Simulation summary

Formula	System	Method	Remark	Ru-C bond length in the transition state (breaking bond) [angstrom]	Absolute value of the transition-state imaginary frequency, frozen slab [cm^-1]	net Bader charge of the adsorbate at the transition state [e]	Zero-point energy correction to the forward activation energy [eV]
reaction Ru(CH2CHCHCH2)(PhEt)* → Ru(CH2CHCHCH2)* + PhEt* on Ru(0001) precovered with 7.5 O per nm²	1.59 nm² cell, PhEt: ethylbenzene	rev-vdW-DF2	the saddle is mainly another motion than the bond's breaking	2.35	193	0.22	-0.04